Calculated properties

| Crystal | Space group | Method | Largest spin moment within a sphere [μB] | Mean spin splitting in the top 1 eV of filled states [eV] | Mean spin splitting in the bottom 1 eV of empty states [eV] | Best other order less best altermagnet [meV per magnetic atom] |
|---|---|---|---|---|---|---|
| CaCoO(AsO4) | No. 19 | r2SCAN+U | 2.82 | 0.011 | 0.002 | 4.8 |